Task: estimate the DFT (r2SCAN) result for Li3InAl2S6 (I-4).
Answer: electron effective mass 0.48 m_e

Q: What does DFT (PBEsol) give for Sc2InGa2N5 (I4mm)?
A: The electron effective mass is 0.11 m_e.

Q: What does r2SCAN+SOC give for BaCaHgSb2 (Cmc21) (remark: doubtful: the gap is so narrow that the bands may be inverted)?
A: The electron effective mass is 0.13 m_e.

Q: What does DFT (PBEsol) give for AgAl3As2Se2 (P-4m2)?
A: The electron effective mass is 0.12 m_e.

Task: estimate the hybrid DFT (HSE06) result for Cu₂GeSSe₂ (Cmc2₁, no. 36).
Answer: electron effective mass 0.14 m_e

Task: estimate the DFT (r2SCAN) result for Mg₂SrBaSeS₃ (Pmm2, no. 25).
Answer: electron effective mass 0.48 m_e

Q: What does DFT (r2SCAN) give for zinc bismuth titanium oxide (ZnBi₂TiO₆) (R3, no. 146)?
A: The electron effective mass is 1.52 m_e.

Q: What does DFT (PBEsol) give for strontium indium phosphide (SrIn₂P₂) (R3̄m, no. 166) (remark: doubtful: the gap is so narrow that the bands may be inverted)?
A: The electron effective mass is 0.05 m_e.

Task: estimate the DFT (r2SCAN) result for Zn₃BeSeTe₃ (Amm2, no. 38).
Answer: electron effective mass 0.15 m_e

Q: What does BLYP give for cesium rubidium gold hydride (CsRbAu₂H₆) (I4̄m2, no. 119) (remark: doubtful)?
A: The electron effective mass is 0.60 m_e.

Task: estimate the DFT-LDA result for cadmium zinc sulfide (Cd₄ZnS₅) (I4̄m2, no. 119).
Answer: electron effective mass 0.13 m_e

Q: What does mBEEF give for calcium magnesium palladium oxide (CaMgPd₂O₆) (Amm2, no. 38)?
A: The electron effective mass is 1.48 m_e.